A 2D sheet of trigonal HfSSe (P3m1) (4 layers thick) was studied in PBE0@PBE, where its electron affinity equals 4.44 eV.
A (110) slab of tetragonal Fe3MnNiPt (P4mm) (d_slab = 7.2 Å) was studied in DFT-r2SCAN (remark: doubtful), where its workfunction equals 4.65 eV.